Simulation summary

| crystal | space group | system | method | remark | result |
|---|---|---|---|---|---|
| unsupported (100) nanosheet comprising 6 cationic layers of orthorhombic Pca21-Hf0.5Zr0.5O2 | - | peroxo species formed by adding 1 O to each surface of a 26 Å² cell, c-axis polarization, Hf and Zr occupying alternate cation planes | LDA on r2SCAN+rVV10 geometries | not checked against measurements | specific surface energy (mean of both faces, relative to the crystal and free O2 at 0 K) 1.57 J/m^2; energy with respect to the bulk monoclinic (P21/c) phase and isolated O2 at 0 K 460.6 meV per cation; parent-crystal ΔE vs. bulk monoclinic (P21/c) 43.3 meV per cation; energy of the peroxide-bearing film minus that of the bare film and the O2 consumed, per added O -0.396 eV; vacuum level on the side the polarization points toward minus that on the opposite side -0.17 eV |
| unsupported (100) nanosheet comprising 6 cationic layers of orthorhombic Pca21-HfO2 | - | bare 2×1 slab, polar axis along c | r2SCAN on r2SCAN+rVV10 geometries | not checked against measurements | specific surface energy (mean of both faces) 1.70 J/m^2; energy with respect to the bulk monoclinic (P21/c) phase 508.8 meV per cation; parent-crystal ΔE vs. bulk monoclinic (P21/c) 61.7 meV per cation; absolute difference in E_vac between the top and bottom surfaces 0.00 eV |
| free-standing (01-11) film of 6 cation layers cut from hexagonal (P-3m1) La2O3 | - | indexed on a 3.9 × 3.9 × 6.1 Å cell, 2×1 cell, with 3 × (O replaced by NH) on each face per 55 Å² cell | LDA on r2SCAN+rVV10 geometries | not checked against measurements | specific surface energy (mean of both faces, relative to the crystal and free NH3 and H2O at 0 K) 2.14 J/m^2; energy relative to the bulk hexagonal (P-3m1) phase and free NH3 and H2O at 0 K 608.3 meV per cation; reaction energy relative to the bare film per O replaced by NH, with NH3 consumed and H2O released (negative if favorable) 1.459 eV |
| unsupported (001) nanosheet comprising 6 cationic layers of orthorhombic Pca21-ZrO2 | - | polar along c, each face carrying 3 H2O per 27 Å² cell, with 1 H⁺ fewer on the positive face and 1 more on the negative face | LDA on r2SCAN+rVV10 geometries | not checked against measurements | specific surface energy (mean of both faces, relative to the crystal and free H2O at 0 K) -1.10 J/m^2; energy with respect to the bulk monoclinic (P21/c) phase and isolated H2O at 0 K -266.2 meV per cation; parent-crystal ΔE vs. bulk monoclinic (P21/c) 40.1 meV per cation |
| Al3Ta | I4/mmm | (001) face, outer planes as cut: AlTa/Al2/AlTa/Al2 at depths of 0.0/2.1/4.3/6.4 Å, axes: 3.8 × 3.8 × 8.6 Å | rev-vdW-DF2 | not checked against measurements | specific surface energy (at mid-range chemical potentials) 2.52 J/m^2; specific surface energy (Al-poor limit) 2.33 J/m^2; specific surface energy (Al-rich limit) 2.72 J/m^2 |
| free-standing (110)-oriented anatase TiO2 film (I41/amd, 10 cation layers thick) | - | nothing adsorbed on either face | LDA on r2SCAN+rVV10 geometries | not checked against measurements | specific surface energy (mean of both faces) 1.42 J/m^2; absolute difference in E_vac between the top and bottom surfaces 0.00 eV |